First-principles data

The reaction [C4H10O3Si]H* + MoO2Cl2 → [C4H10O3Si]MoO2Cl* + HCl at a full inhibitor layer of butyltrihydroxysilane (bound by Si(nBu)(OH)3 + NH2* → SiC4H11O3* + NH3; 3.4 per nm²), less one molecule per cell, on a-Si3N4 with 4.3 NH2/nm² and 4.3 NH/nm² (lateral cell area: 1.16 nm²) was studied in r2SCAN+rVV10 (remark: not checked against measurements; its edge-sharing tetrahedra may be unusually reactive; one patch of a glass that a learned potential made; the reference layer relaxed to a lower form; the slab has a lower form), where its ETS relative to the separated reactants equals -0.19 eV, its energy barrier with respect to the adsorbed state equals 1.11 eV, its energy of the adsorbed products relative to the separated reactants equals -0.37 eV and its ΔE, separated reactants → separated products equals -0.26 eV. Within rev-vdW-DF2//r2SCAN+rVV10, the reaction O-H* + Mn(EtCp)2 → O-Mn(EtCp)* + EtCpH (first ligand exchange) on hydroxylated (101) surface of α-cristobalite SiO2, 4.9 OH nm⁻², all single silanols (1.63 nm² slab cell) (remark: r2SCAN+rVV10 missed its lab check on barriers; a higher saddle may lie on the way; a spin crossing wasn't calculated; the gas's spin state is unsure) is found to have an ETS relative to separated reactants of -0.53 eV. The reaction Mo(MeCp)(CO)2(NO) → Mo(MeCp)(CO)(NO)* + CO (Mo(MeCp)(CO)2(NO) = dicarbonyl(methylcyclopentadienyl)(nitrosyl)molybdenum) at a full inhibitor layer of acetic acid (bound by AcOH + OH* → C2H3O2* + H2O; 5.4 per nm²), less one molecule per cell, on amorphous Al2O3 with 7.2 OH/nm² (lateral cell area: 1.11 nm²) was studied in r2SCAN+rVV10 (remark: not checked against measurements; one patch of a glass that a learned potential made; the reference layer relaxed to a lower form; the slab has a lower form), where its ETS relative to the separated reactants equals 2.06 eV, its energy barrier with respect to the adsorbed state equals 2.96 eV, its inhibitor-induced shift in transition-state energy (inhibited minus uninhibited surface, each at its best site) equals 1.96 eV, its energy of the adsorbed products relative to the separated reactants equals 1.15 eV and its ΔE, separated reactants → separated products equals 1.33 eV. The reaction HfI4 → HfI3* + I* on amorphous Ta2O5 with 4.7 OH/nm² (lateral cell area: 1.27 nm²) was studied in optB88-vdW//r2SCAN+rVV10 (remark: r2SCAN+rVV10 missed its lab check on barriers; a lower path may exist; one patch of a glass that a learned potential made; the saddle covers only part of the step; the slab has a lower form), where its ETS relative to the separated reactants equals -1.57 eV. The reaction Mo(NtBu)2(NMe2)2 → Mo(NtBu)2(NMe2)* + NMe2* (Mo(NtBu)2(NMe2)2 = bis(tert-butylimido)bis(dimethylamido)molybdenum) at a full inhibitor layer of 3-hexyne (bound by hexyne → C6H9* + ½ H2; 3.3 per nm²), less one molecule per cell, on bare Mo(110) (1.54 nm² cell) was studied in r2SCAN+rVV10 (remark: not checked against measurements; from a constrained structure, not a true saddle), where its ETS relative to the separated reactants equals 1.79 eV, its energy barrier with respect to the adsorbed state equals 2.73 eV and its inhibitor-induced shift in transition-state energy (inhibited minus uninhibited surface, each at its best site) equals 6.45 eV. The reaction [C5H14NSi]* + Mo(MeCp)(CO)2(NO) → MeCp* + [C5H14NSi]Mo(CO)2(NO)* (Mo(MeCp)(CO)2(NO) = dicarbonyl(methylcyclopentadienyl)(nitrosyl)molybdenum) at a full inhibitor layer of (dimethylamino)trimethylsilane (bound by SiMe3(NMe2) → SiC5H14N* + ½ H2; 2.0 per nm²) on clean W(110) (lateral cell area: 1.48 nm²) was studied in rev-vdW-DF2//r2SCAN+rVV10 (remark: not checked against measurements; from a constrained structure, not a true saddle), where its ETS relative to the separated reactants equals 2.95 eV and its energy barrier with respect to the adsorbed state equals 3.46 eV. The reaction [S]* + Ru(EtCp)2 → EtCp* + [S]Ru(EtCp) (Ru(EtCp)2 = bis(ethylcyclopentadienyl)ruthenium) at a full inhibitor layer of benzenethiol (bound by PhSH → C6H5* + S* + ½ H2; 1.9 per nm²) on clean Ru(0001) (lateral cell area: 1.57 nm²) was studied in optB88-vdW//r2SCAN+rVV10 (remark: not checked against measurements; from a constrained structure, not a true saddle), where its ETS relative to the separated reactants equals 1.50 eV and its energy barrier with respect to the adsorbed state equals 2.51 eV. The reaction Ru(EtCp)2 → C14H17Ru* + H* (by C-H scission; Ru(EtCp)2 = bis(ethylcyclopentadienyl)ruthenium) at a full inhibitor layer of 1,3-dimethylimidazol-2-ylidene (bound by IMe → C5H7N2* + ½ H2; 3.4 per nm²) on bare Cu(111) (1.48 nm² cell) was studied in optB88-vdW//r2SCAN+rVV10 (remark: not checked against measurements; an unconfirmed saddle; the inhibitors move aside, over an unknown barrier), where its ETS relative to the separated reactants equals 1.86 eV, its energy barrier with respect to the adsorbed state equals 2.72 eV and its inhibitor-induced shift in transition-state energy (inhibited minus uninhibited surface, each at its best site) equals 1.68 eV. Within r2SCAN+rVV10, the reaction [C4H9O3P]H* + RuO4 → [C4H9O3P]ORuO2(OH)* at a full inhibitor layer of butylphosphonic acid (bound by BuPO3H2 → PC4H10O3* + ½ H2; 5.6 per nm²) on clean (100)-oriented TiN surface (lateral cell area: 1.78 nm²) (remark: not checked against measurements; an unconfirmed saddle; its electronic state is in doubt) is found to have an ETS relative to the separated reactants of 0.61 eV. Within rev-vdW-DF2//r2SCAN+rVV10, the reaction O-H* + Hf(MeCp)2Me(OMe) → O-Hf(MeCp)2(OMe)* + CH4 (Hf(MeCp)2Me(OMe) = methoxo(methyl)bis(methylcyclopentadienyl)hafnium) at a full inhibitor layer of aniline (bound by aniline + OH* → C6H6N* + H2O; 4.2 per nm²), less one molecule per cell, on amorphous HfO2 with 6.7 OH/nm² (lateral cell area: 1.19 nm²) (remark: not checked against measurements; a surface atom is drawn up, over an unknown barrier; an unconfirmed saddle; one patch of a glass that a learned potential made) is found to have an ETS relative to the separated reactants of 1.64 eV, an energy barrier with respect to the adsorbed state of 2.37 eV and an inhibitor-induced shift in transition-state energy (inhibited minus uninhibited surface, each at its best site) of 2.05 eV.